Within optB88-vdW//rev-vdW-DF2, the Si<sub>3</sub>H<sub>8</sub>* → SiH<sub>3</sub>SiHSiH<sub>3</sub>* + H* step on Co/Si-terminated CoSi(100) carrying 0.6 preadsorbed 1,4-diisopropyl-1,4-diazabutadiene (iPr-dad) ligands per nm² (1.56 nm² cell, iPr-dad: 1,4-diisopropyl-1,4-diazabutadiene) (remark: the same calculation in rev-vdW-DF2 missed its lab check on clean surfaces' barriers) is found to have a reverse barrier height, E<sub>b</sub>,rev, from products at infinite separation on the surface of 0.84 eV and a transition-state energy referenced to the vapour-phase reactant of -2.91 eV. the reaction CN* → C* + N* on Ru/Si-terminated CsCl-type RuSi(110) precovered with 14.4 Si per nm² (0.97 nm² cell) was studied in optB88-vdW//rev-vdW-DF2 (remark: the same calculation in rev-vdW-DF2 missed its lab check on clean surfaces' barriers; the surface itself rearranges; only an estimate, as no saddle converged), where its reverse barrier height, E<sub>b</sub>,rev, from products at infinite separation on the surface equals 2.99 eV and its E<sub>TS</sub>(covered) − E<sub>TS</sub>(clean), both relative to the gas phase equals -0.97 eV. Within rev-vdW-DF2, the reaction Si2H6* → 2 SiH3* on Si-terminated tetragonal WSi2(112) precovered with 14.5 Si per nm² (1.24 nm² cell) (remark: this method missed its lab check on clean surfaces' barriers; the surface itself rearranges; the layer rearranges into a lower form than its reference; the search may have missed a lower arrangement of the layer) is found to have a reverse barrier height, E<sub>b</sub>,rev, from products at infinite separation on the surface of 2.60 eV. Within r2SCAN+rVV10//rev-vdW-DF2, the H<sub>2</sub>* + Cl* → HCl* + H* step on Al/Co-terminated CoAl(110) bearing a Cl precoverage of 7.7 atoms per nm² (slab area 0.91 × 10⁻¹⁴ cm² per cell) (remark: the same calculation in rev-vdW-DF2 missed its lab check on clean surfaces' barriers; the energy of spin polarization is rev-vdW-DF2's; DFT didn't follow the whole path; the slab's lower magnetic state isn't used) is found to have a reverse barrier height, E<sub>b</sub>,rev, from products at infinite separation on the surface of 0.62 eV. the step H<sub>2</sub>O<sub>2</sub>* + O* → OOH* + OH* on Mo(110) with a preadsorbed O coverage of 10.7 nm⁻² (slab area 1.12 × 10⁻¹⁴ cm² per cell) was studied in optB88-vdW//rev-vdW-DF2 (remark: the same calculation in rev-vdW-DF2 missed its lab check on clean surfaces' barriers; a bond is so stretched that an adsorbate may be little more than its pieces; a pose with a barely broken bond is lower; includes a transfer of charge that depends on the cell, and is probably overstated; an adsorbed state may be short-lived; the layer has a lower arrangement that the search missed; the layer rearranges into a higher form than its reference, and a lower one may exist; only an estimate, as no saddle converged), where its reverse barrier height, E<sub>b</sub>,rev, from products at infinite separation on the surface equals 1.18 eV. the surface reaction HCOOH(ad) → HCOO(ad) + H(ad) on ethylbenzene-modified Ru(10-15) (1.8 molecules nm⁻²) (1.69 nm² cell, PhEt: ethylbenzene) was studied in rev-vdW-DF2 (remark: this method missed its lab check on clean surfaces' barriers), where its reverse barrier height, E<sub>b</sub>,rev, from products at infinite separation on the surface equals 2.10 eV. the reaction SiH4* + Cl* → SiH3* + HCl* on Si-terminated IrSi(011) (axes b < a < c) precovered with 8.9 Cl per nm² (slab area 1.57 × 10⁻¹⁴ cm² per cell) was studied in r2SCAN+rVV10//rev-vdW-DF2 (remark: the same calculation in rev-vdW-DF2 missed its lab check on clean surfaces' barriers; DFT didn't follow the whole path), where its reverse barrier height, E<sub>b</sub>,rev, from products at infinite separation on the surface equals 1.57 eV and its E<sub>TS</sub>(covered) − E<sub>TS</sub>(clean), both relative to the gas phase equals 0.43 eV. Within rev-vdW-DF2, the decomposition of adsorbed SiH<sub>2</sub>I<sub>2</sub> to adsorbed SiH<sub>2</sub>I and adsorbed I on silicon-terminated NbSi<sub>2</sub>(10-12) with 13.7 preadsorbed silicon atoms per square nanometer (slab area 1.53 × 10⁻¹⁴ cm² per cell) (remark: this method missed its lab check on clean surfaces' barriers; the surface itself rearranges; the layer has a lower arrangement that the search missed) is found to have a reverse barrier height, E<sub>b</sub>,rev, from products at infinite separation on the surface of 1.29 eV. Within RPBE//rev-vdW-DF2, the step SiH<sub>4</sub>* + Cl* → SiH<sub>3</sub>* + HCl* on Si-terminated CoSi<sub>2</sub>(111) at a pre-existing Cl coverage of 9.9 per nm² (slab area 1.12 × 10⁻¹⁴ cm² per cell) (remark: the surface itself rearranges; the layer rearranges into a lower form than its reference; an adsorbed state may be short-lived; the layer has a lower arrangement that the search missed; the barrier may be too high, as the path starts above the reactants' lowest state; the layer rearranges into a higher form than its reference, and a lower one may exist; may include a further rebuilding of the surface) is found to have a reverse barrier height, E<sub>b</sub>,rev, from products at infinite separation on the surface of 2.43 eV. Si<sub>2</sub>H<sub>6</sub>(ads) → SiH<sub>3</sub>SiH<sub>2</sub>(ads) + H(ads) on Me-amd-precovered (2.5 nm⁻²) Rh(111) (1.57 nm² cell, Me-amd: N,N'-dimethylacetamidinate) was studied in RPBE//rev-vdW-DF2 (remark: an adsorbate has partly split; the saddle has no imaginary mode on a rigid slab; the saddle is mainly another motion than the bond's breaking; further bonds break past the saddle), where its reverse barrier height, E<sub>b</sub>,rev, from products at infinite separation on the surface equals 3.31 eV. Within optB88-vdW//rev-vdW-DF2, the reaction SiH<sub>2</sub>I<sub>2</sub>* → SiH<sub>2</sub>I* + I* on Ni-terminated δ-Ni<sub>2</sub>Si(100) (b < a < c) with 22.9 Ni per nm² preadsorbed (slab area 1.05 × 10⁻¹⁴ cm² per cell) (remark: the same calculation in rev-vdW-DF2 missed its lab check on clean surfaces' barriers; an adsorbed state may be short-lived; the saddle is mainly another motion than the bond's breaking; further bonds break past the saddle) is found to have a reverse barrier height, E<sub>b</sub>,rev, from products at infinite separation on the surface of 2.47 eV. Within optB88-vdW//rev-vdW-DF2, MoBr<sub>2</sub>(ads) → MoBr(ads) + Br(ads) on MoSi<sub>2</sub>(112) (tetragonal, Si termination, O precoverage 12.1 nm⁻²) (slab area 1.24 × 10⁻¹⁴ cm² per cell) (remark: the same calculation in rev-vdW-DF2 missed its lab check on clean surfaces' barriers; the surface itself rearranges; the layer rearranges into a higher form than its reference, and a lower one may exist; the layer has a lower arrangement that the search missed; the saddle has no imaginary mode on a rigid slab; may include a further rebuilding of the surface) is found to have a reverse barrier height, E<sub>b</sub>,rev, from products at infinite separation on the surface of 0.96 eV.